According to rev-vdW-DF2//r2SCAN+rVV10, the reaction O-H* + MoCl5 → O-MoCl4* + HCl (first ligand exchange) on SiO2(101) surface (α-cristobalite) bearing 4.9 OH/nm² as single silanols (periodic surface cell, 1.63 nm²) (remark: r2SCAN+rVV10 missed its lab check on barriers) has a surface reaction barrier from the adsorbed reactant, E_act of 0.51 eV, a transition-state energy relative to the separated reactants of -0.26 eV, an E_a,rev (from an intermediate) of 0.59 eV and an energetic span of the reaction path, desorption included (largest rise from any state to a later one) of 0.51 eV.
According to HSE06-D3(BJ)//r2SCAN+rVV10, the etch step (*Si)2(*SiH)Si(OH) + HCl(g) → (*Si)2(*SiH)SiCl + H2O(g) (HCl replacing OH) on silicon (100)-(2×1) whose dimers each hold one OH and one hydrogen, with all OH on the same side of the row (1.18 nm^2 surface supercell) (remark: r2SCAN+rVV10 missed its lab check on barriers) has a forward activation barrier starting from the adsorbed reactant of 0.58 eV, a transition-state energy relative to the separated reactants of 0.06 eV and an activation energy of the reverse reaction, measured from the adsorbed products of 0.79 eV.